Crystal  Method  Mean free path of electrons at 300 K [nm]
CrB-type PtTh  phonons alone in PBEsol, at 300 K  8.6